AgBr2Cl4Fr2Sb [I4/mmm] by DFT-r2SCAN -> electron effective mass m* 0.34 m_e
Li2Se3Sn [Imm2] by LAK (remark: doubtful) -> electron effective mass m* 0.30 m_e
MgPb4SSe4 [R3m] by DFT (LDA) -> electron effective mass m* 0.70 m_e
MgZnCd2S2Se2 [Pm] by DFT-HSE06 -> electron effective mass m* 0.17 m_e
Cl6LiNa2Rh [R3] by optB88-vdW (remark: doubtful) -> electron effective mass m* 3.90 m_e
Bi2Ge3Rb4Sb2Sn [Cm] by DFT-HSE06 (remark: doubtful: the gap is so narrow that the bands may be inverted) -> electron effective mass m* 0.10 m_e
HgPb3S2Se2 [R3m] by DFT-r2SCAN -> electron effective mass m* 0.24 m_e
Br4LiRu [I-4] by SCAN+rVV10 -> electron effective mass m* 2.73 m_e
Hf3S4Se2 [Cm] by r2SCAN+rVV10 (remark: doubtful) -> electron effective mass m* 0.58 m_e
I4LiRb2Tl [P2/m] by AK13 -> electron effective mass m* 1.16 m_e
Al2SSe [R3m] by GAM -> electron effective mass m* 0.52 m_e
Br2O2Pb2Sr [C2/m] by DFT (LDA) -> electron effective mass m* 0.47 m_e
CaO8Sn2Sr3 [Pm] by DFT-PBEsol -> electron effective mass m* 0.36 m_e
Ca6Bi3IBr2 [C2/m] by DFT-PBEsol -> electron effective mass m* 0.17 m_e
Al2GaInNSb3 [Amm2] by HISS+SOC (remark: doubtful) -> electron effective mass m* 0.53 m_e
Ag3As2Cs3 [R-3m] by DFT-r2SCAN -> electron effective mass m* 0.42 m_e